Calculated properties

Q: What does r2SCAN+U+rVV10 give for the (110) face of (NH4)2VOF4 (space group Pna2_1) (terminated by H (out of NH2O) over NHO (out of NH2O) and HF)?
A: The outer atoms move out from slab middle (H) is -0.24 Å.

Q: What does r2SCAN meta-GGA give for the (101) face of chalcopyrite BeSiP2 (terminated by half a plane of P over Be, from the bulk band edges)?
A: The electron affinity is 3.81 eV.

Task: estimate the r2SCAN with HSE06 band edges result for H in an interstitial position in Mg2HfO4 (space group C2/m).
Answer: transition level above valence band (+1/-1) 3.82 eV and transition level below conduction band (+1/-1) 1.66 eV

Q: What does HSE06 hybrid DFT give for the (11-2) surface of BaMg2Si2O7 (space group C2/c) (ending in Ba (out of BaO) over Ba, O (out of BaO) and 4 O, from the bulk band edges)?
A: The electron affinity is 0.18 eV.

Q: What does r2SCAN+U give for the (01-15) face of delafossite silver iron oxide (space group R-3m) (terminated by half a plane of Ag over O, from the bulk band edges)?
A: The ionization potential is 5.01 eV.

Task: estimate the r2SCAN+rVV10 with HSE06 band edges result for a C-for-As substitution in LiBaAs (space group P-6m2) (under the most favorable growth conditions for the defect).
Answer: formation energy with Fermi level at valence band top (charge +3) 2.19 eV, formation energy with Fermi level at valence band top (charge +2) 2.32 eV, formation energy with Fermi level at valence band top (charge +1) 2.50 eV, formation energy with Fermi level at valence band top (charge 0) 2.90 eV and formation energy with Fermi level at valence band top (charge -1) 3.79 eV

Task: estimate the HSE06 hybrid DFT result for Sb migration by the interstitial mechanism in InP (space group F-43m) (zinc-blende, charge +1).
Answer: migration barrier (in all three dimensions) 1.09 eV

Task: estimate the HSE06 hybrid DFT result for a Bi-for-Si substitution in alpha-quartz silicon(IV) oxide.
Answer: zero phonon line (electron capture at charge 0) 4.40 eV, relaxation energy (electron capture at charge 0) 1.10 eV, mean phonon energy (electron capture at charge 0) 99 meV, classical barrier to nonradiative capture (electron capture at charge 0) 2.48 eV, emission peak if radiative (electron capture at charge 0) 3.30 eV and emission width at 300 K (electron capture at charge 0) 0.79 eV

Task: estimate the r2SCAN+rVV10 result for PaSbS4 (space group C2/m).
Answer: nearest neighbours (Pa–S) 2.60 Å and nearest neighbours (Sb–S) 2.73 Å

Task: estimate the HSE06 hybrid DFT result for a random alloy of V1.75Nb0.25O5 (space group C2/c).
Answer: gaps to the conduction edge at other points (near k = (0.75, 0, −0.37)) 2.85 eV, gaps to the conduction edge at other points (zone-boundary point k = (1, 0, 0)) 2.86 eV and gaps to the conduction edge at other points (zone-boundary point k = (0.5, 0.5, 0)) 3.20 eV

Q: What does r2SCAN+rVV10 give for the (101) surface of Ca2Cu (space group Pnma) (ending in Ca over Ca and Ca)?
A: The surface energy is 0.61 J/m².

Task: estimate the r2SCAN meta-GGA result for an isolated Y impurity in WFe2P12 (space group Pbcn) (remark: it replaces W).
Answer: heat of solution at saturation 2.62 eV and change of volume 24.6 Å³ per solute atom

Task: estimate the r2SCAN+rVV10 result for the (100) face of MnTe2S6 (space group C2/m) (terminated by S over Te, from the bulk band edges).
Answer: ionization potential 5.74 eV

Q: What does r2SCAN meta-GGA give for the (011) surface of Y6PdZn5 (space group Immm) (ending in Y over Zn and Y and, on the other side, ending in Zn over Y and Zn)?
A: The mean surface energy is 1.36 J/m² and the mean tensile surface stress averaged over directions is 1.0 N/m.

Task: estimate the r2SCAN with HSE06 band edges result for Sn on In's site in Ba2In2O5 (space group Ima2) (site 4a at 0 0 0.5, in the growth that favours it most) (remark: further charges may be stable).
Answer: formation energy with Fermi level at valence band top (charge +1) -1.38 eV and formation energy with Fermi level at valence band top (charge 0) 0.79 eV

Q: What does r2SCAN meta-GGA give for the (10-11) surface of NbFe6Ge6 (space group P6/mmm) (ending in 2 Ge over 3 Fe)?
A: The tensile surface stress averaged over directions is 2.4 N/m.

Task: estimate the HSE06 hybrid DFT result for interstitial N diffusion in SrTiO3 (strontium titanium trioxide) (space group I4/mcm) (tetragonal, 3+ charge state).
Answer: migration barrier (within the (0 0 1) plane) 0.56 eV

Task: estimate the r2SCAN with HSE06 band edges result for Mo in an interstitial position in c-elemental silicon.
Answer: transition level above valence band (+1/0) 0.42 eV and transition level below conduction band (+1/0) 0.73 eV
In the lab, Si (Fd-3m) shows a defect level above the valence band of 0.28 eV (for Mo, donor, interstitial, activation energy) and a defect level above the valence band of 0.28 eV (for Mo, donor, interstitial).

Task: estimate the r2SCAN+rVV10 result for an isolated Mn impurity in Sb4Te3 (space group R-3m) (remark: it replaces Sb).
Answer: heat of solution at saturation -0.10 eV, change of volume -13.9 Å³ per solute atom and solute moment 4.4 μB

Q: What does r2SCAN+rVV10 give for the (110) face of In2S3 (diindium trisulfide) (space group Cc) (terminated by S over S and In and, on the other side, terminated by S over In and S)?
A: The mean surface energy is 0.59 J/m² and the mean tensile surface stress averaged over directions is -0.1 N/m.

Q: What does r2SCAN with HSE06 band edges give for Sn on Zn's site in Zn2SnO4 (space group Cmmm) (in the growth that favours it most) (remark: further charges may be stable)?
A: The formation energy with Fermi level at valence band top (charge +2) is -3.53 eV, the formation energy with Fermi level at valence band top (charge +1) is -1.09 eV and the formation energy with Fermi level at valence band top (charge 0) is 1.38 eV.

Q: What does r2SCAN with HSE06 band edges give for the O self-interstitial in Al17O21N3 (space group P1) (remark: further charges may be stable)?
A: The unpaired electrons (charge +1) is 1, the unpaired electrons (charge 0) is 0.00, the unpaired electrons (charge -1) is 1 and the unpaired electrons (charge -2) is 0.00.

Q: What does r2SCAN+rVV10 with HSE06 band edges give for a Sn-on-Cd antisite in BeCdSn2As4 (space group I-4) (remark: further charges may be stable)?
A: The transition level above valence band (+2/+1) is 0.81 eV, the transition level below conduction band (+2/+1) is 0.02 eV, the transition level above valence band (+1/0) is 0.83 eV and the transition level below conduction band (+1/0) is 0.01 eV.

Q: What does r2SCAN meta-GGA give for a defect pair of H in an interstitial position and an Al-for-Ga substitution in α-gallium mononitride?
A: The binding energy (positive if they attract) (Al_Ga(0) + H_i(+1) → Al_Ga–H_i(+1)) is 0.02 eV and the binding energy (positive if they attract) (Al_Ga(0) + H_i(-1) → Al_Ga–H_i(-1)) is 0.14 eV.

Q: What does r2SCAN meta-GGA give for the (010) surface of Ag2MnCr2Se6 (space group C2/m) (ending in CrSe2 over Ag, from the bulk band edges)?
A: The ionization potential is 5.18 eV.

Task: estimate the r2SCAN+rVV10 result for a configurationally random alloy of WSe0.733Te1.267 (space group P6_3/mmc).
Answer: mean nearest neighbour distances (W–Te) 2.72 Å and mean nearest neighbour distances (W–Se) 2.54 Å

Task: estimate the HSE06 hybrid DFT result for a Fe-for-Sr substitution in Sr6SeS5 (space group C2/m) (8j, frac. coords. 0.25 0.33 0.75).
Answer: transition level above valence band (+3/+1) 0.06 eV, transition level below conduction band (+3/+1) 3.30 eV, transition level above valence band (+1/0) 0.77 eV, transition level below conduction band (+1/0) 2.59 eV, transition level above valence band (0/-1) 3.08 eV and transition level below conduction band (0/-1) 0.28 eV

Q: What does HSE06 hybrid DFT give for a defect pair of a Ga vacancy and a Be-for-Ga substitution in monoclinic gallium sesquioxide (remark: Be_Ga–v_Ga(+1) can rearrange into a lower defect; a lower state of Be_Ga–v_Ga(+1) may be missing; Be_Ga–v_Ga can rearrange into a lower defect)?
A: The net spin moment (charge +1) is 1 μB.

Q: What does r2SCAN+rVV10 give for a neutral Se vacancy in Sc2TeSe2 (space group Immm) (Se-rich chemical potentials)?
A: The unrelaxed formation energy is 4.35 eV.

Q: What does r2SCAN+U give for SrCr2O4 (space group Pmmn)?
A: The energy of formation is -2.66 eV per atom.

Q: What does r2SCAN meta-GGA give for the (110) surface of Y3ScO6 (space group Ia-3) (ending in YO3 over 2 Y, from the bulk band edges)?
A: The electron affinity is 0.48 eV.

Task: estimate the r2SCAN with HSE06 band edges result for the Hf self-interstitial in Ca2Hf7O16 (space group R-3).
Answer: unpaired electrons (charge +4) 0.00, unpaired electrons (charge +3) 1, unpaired electrons (charge +2) 0.00 and unpaired electrons (charge +1) 1